Crystal & Space group & Case & Theory & Remark & Result \\
\hline
HfZrO4 & Pc, monoclinic & (Sc_{Hf}–Si_{Hf}) defect complex, polar orthorhombic phase, Hf and Zr in alternate (001) planes, charge 0, spin 1/2, about C1 symmetry, nucleus: Zr with 7 O at 2.04 to 2.34 Å, 3.53 Å from the atom with the most spin & DD-PBE0 on HSE06 geometries & a lower, rearranged state exists & ⁹¹Zr quadrupole coupling constant C_Q -33.6 MHz; atomic spin population (Voronoi partitioning) -0.002 electrons \\
monoclinic ZrO2 & P2_1/c, monoclinic & (Nb_{Zr}–F_{i}) defect complex, charge +1, spin 1/2, about C1 symmetry, nucleus: Zr with 7 O at 2.05 to 2.28 Å, 3.03 Å from the atom with the most spin & HSE06 & a lower, rearranged state exists & ⁹¹Zr quadrupole coupling constant C_Q -21.6 MHz; asymmetry parameter of the electric-field-gradient (EFG) tensor 0.14; atomic spin population (Voronoi partitioning) -0.007 electrons; s contribution to the site's PAW-sphere spin magnetisation -0.001 electrons; atomic d spin population ρ_d (PAW sphere) -0.004 electrons \\